DFT results

Calculations on rhombohedral Fe3SnGe in R-3m with r2SCAN yield a compression modulus of 96 GPa.

Calculations on Pt2Ga2Al in P-3m1 with r2SCAN+rVV10 yield a compression modulus of 167 GPa.

Calculations on orthorhombic PdAgAu in Imm2 with r2SCAN yield a compression modulus of 146 GPa.

With r2SCAN, we obtain for rhombohedral ordered Mg0.5Zn0.5Al2O4 in R3m a compression modulus of 208 GPa.

Calculations on monoclinic Ac2MgSiN4 in P2_1/m with r2SCAN+rVV10 yield a compression modulus of 128 GPa.

With r2SCAN+rVV10, we obtain for tetragonal Cu2InTe2 in I4/mmm a compression modulus of 38 GPa.

Calculations on orthorhombic Na2MgCl4 in Pbam with r2SCAN+rVV10 yield a compression modulus of 32 GPa.

With r2SCAN, we obtain for Si19C20 in P31m a compression modulus of 230 GPa.

With r2SCAN, we obtain for tetragonal LaTh2Sc in P4/mmm a compression modulus of 46 GPa.

With r2SCAN, we obtain for tetragonal Sc10Zr5Ru10Ag9Al in I4 a compression modulus of 133 GPa.

With r2SCAN, we obtain for monoclinic BaSc8As5Se5 in P2/m a compression modulus of 66 GPa.

With r2SCAN+rVV10, we obtain for rhombohedral silver (Ag) in R-3m a compression modulus of 113 GPa. In the lab, Ag (fcc, Fm-3m) shows a bulk modulus of 101 GPa (298 K).

With r2SCAN+rVV10, we obtain for orthorhombic PbTiO4 in Cmmm a compression modulus of 193 GPa.

With r2SCAN, we obtain for AgTeO3 in P21/c a compression modulus of 59 GPa.

Calculations on orthorhombic cadmium thioaluminate (CdAl2S4) in Pnma with r2SCAN yield a compression modulus of 39 GPa. Experiment gives CdAl2S4 (tetragonal, I-4) a bulk modulus of 44.6 GPa.

Calculations on orthorhombic cobalt monoboride (CoB) in Pnma with r2SCAN yield a compression modulus of 327 GPa.

With r2SCAN, we obtain for YAuTe2 in P3m1 a compression modulus of 57 GPa.

With r2SCAN, we obtain for monoclinic W4Ni2Rh3Ir7 in Pm a compression modulus of 341 GPa.

Calculations on Ag3ZnIn in P-1 with r2SCAN yield a compression modulus of 85 GPa.

Calculations on MnAl2O5 in Cc with r2SCAN yield a compression modulus of 230 GPa.

With r2SCAN, we obtain for orthorhombic ordered Ge0.5Si0.5O2 in C222_1 a compression modulus of 19 GPa.

Calculations on PtGe3O8 in C2/m with PBEsol yield a compression modulus of 232 GPa.

With r2SCAN+U+rVV10, we obtain for triclinic Mn13(As3O6)4(OH)14 in P-1 a compression modulus of 26 GPa.

With r2SCAN, we obtain for Mg5Sb4O15 in P1 a compression modulus of 161 GPa.

Calculations on NbTeI in C2/m with r2SCAN+D4 yield a compression modulus of 28 GPa.

With r2SCAN, we obtain for Co8NiCu6 in P3m1 a compression modulus of 191 GPa.

With r2SCAN+rVV10, we obtain for hexagonal ordered In0.5Al0.5Te in P6_3mc a compression modulus of 24 GPa.

With r2SCAN, we obtain for beta-Li3TaO4 in C2/c a compression modulus of 102 GPa.

Calculations on trigonal PtZr2N2 in P-3m1 with r2SCAN yield a compression modulus of 174 GPa.

Calculations on hexagonal AuTi4N3 in P6_3/mmc with r2SCAN yield a compression modulus of 230 GPa.

With r2SCAN+rVV10, we obtain for trigonal Bi2Ge2S5 in P-3m1 a compression modulus of 42 GPa.

With r2SCAN, we obtain for orthorhombic Zr3S4 in Cmmm a compression modulus of 103 GPa.